Calculated properties

compound	symmetry	functional	E_f [eV atom⁻¹]
Mn3ZnTe4	P-43m	LDA	0.24
MgCdSe2	R3m	MACE-MPA-0 (machine-learned potential)	-0.94